DFT results

compound  symmetry  system  theory  atomic spin population (Voronoi partitioning) [electrons]  net s-electron spin within the atom's projector augmented-wave sphere [electrons]
diamond cubic Si  Fd-3m  interstitial Y, charge +2, spin 1/2, about C3v symmetry, nucleus: Si with 4 Si at 2.34 to 2.36 Å, 4.58 Å from the atom with the most spin, mean of 3 alike  HSE  0.006  0.001